First-principles data

* LuMgSi2Yb (Cmmm, no. 65): r²SCAN formation energy -0.66 eV/atom
* HfMnPt2 (I4/mmm, no. 139): r²SCAN formation energy -0.94 eV/atom